r2SCAN meta-GGA gives the (100) surface of Hf2Ni (I4/mcm) (9.5 Å film) a density of states within about 0.2 eV of the Fermi energy of 1.411 states/eV per atom.

HSE06 hybrid DFT gives a neutral Mg vacancy (site 2 of 2) in Mg3Cd4ZnO8 (Pmm2) (32-atom cell) (remark: doubtful: the moment doesn't fit the electron count, so bands are partly filled on this k-mesh) a computed maximum gap around the Fermi energy of 0.745 eV, a computed HOMO-LUMO energy gap ΔE_HL of 0.000 eV, a M_tot per cell of 1.5 μB and a maximum local spin moment of 0.217 μB.

CAM-B3LYP predicts that a neutral I vacancy (VI) in LiH2SeI (Pmma, orthorhombic) (40-atom host supercell) (remark: doubtful) has a computed maximum gap around the Fermi energy of 4.138 eV.

PET-MAD-S 1.6 (machine-learned potential) predicts that Au2ScSi(110) (Cmcm, orthorhombic) (11.1 Å slab) has a γ_surf of 1.54 J/m².

HSE06+D3 gives a two-dimensional (2D) nanosheet of PtZrSe4 (C2/m, monoclinic) (layer number N = 1) a cleavage energy of 0.25 J/m².

DFT (PBEsol) predicts that Hg2Ba3P4 (C2/m, monoclinic) has a Debye temperature from elastic constants of 232.0 K.

r2SCAN meta-GGA predicts that a neutral Te vacancy (VTe) (site 2 of 2) in Zn5S2SeTe2 (R3m, rhombohedral) (40-atom host supercell) has a mean radial displacement of the defect's first coordination shell (positive outward) of -0.261 Å and a maximum displacement of a host atom from its unrelaxed position of 0.617 Å.

DFT (PBEsol) predicts that Co3CuAl2 (P3m1) has a unit-cell parameter a of 2.606 Å, a lattice parameter c of 11.88 Å, a crystallographic density D_x of 6.998 g/cm3, an average nearest-neighbor distance of 2.451 Å and a minimum distance between any two atoms of 2.407 Å.

HSE06 hybrid DFT predicts that AlInPSb (Pmc21, orthorhombic) has a computed maximum gap around the Fermi energy of 1.095 eV and a computed HOMO-LUMO energy gap ΔE_HL of 1.095 eV.

HISS predicts that Al2Rh2Si (P-3m1, trigonal) has a computed energy gap of 0.00 eV.

PET-OMAD-S (machine-learned potential) gives V2W2B3C (Cm) (remark: doubtful: the cell and its end members may not have kept one structure) a VWB2–VWC2 mixing energy (Amm2 endmembers as reference) of 84.63 meV per atom.

DFT (PBEsol) gives TaRb2CsS2Se2 (Fmm2, orthorhombic) a longitudinal wave speed c_L in a polycrystal of 2.455 km/s, an isotropic aggregate V_S of 1.279 km/s and a Debye temperature from elastic constants of 130.7 K.

r²SCAN+D3(BJ)-ATM+SOC gives Ga2ScN3 (Cmc21, orthorhombic) (remark: doubtful: it includes the strain energy of another functional's geometry) an E_form of -1.07 eV atom⁻¹.

DFT (PBEsol) predicts that a neutral Mn vacancy (VMn) (site 3 of 3) in Mn3TeO8 (P2, monoclinic) (24-atom host supercell) has a density of states within about 0.4 eV of the Fermi energy of 0.249 states/eV per atom, a near-E_F spin polarization of 41.79 %, a M_tot per cell of 14.9 μB and a maximum local spin moment of 2.574 μB.

DFT (PBEsol) gives substitutional B on the C site (BC) (next to 3 Ni and 6 Ti) in NiTiC (P-62m, hexagonal) (1 of 9 replaced) a density of states within about 0.4 eV of the Fermi energy of 0.608 states/eV per atom.

WC predicts that the (11-20) surface of NaLiO2 (P63/mmc) (4.9 Å film) has a CBM depth below vacuum of 1.58 eV.